Within mBEEF, ordered Cd$_{0.4}$Hg$_{0.6}$Se$_{0.4}$Te$_{0.2}$S$_{0.4}$ [Pm] is found to have an energy of mixing from Cd2Hg3Se2Te3 and Cd2Hg3Se2S3 in the R3m structure of 21.43 meV/atom.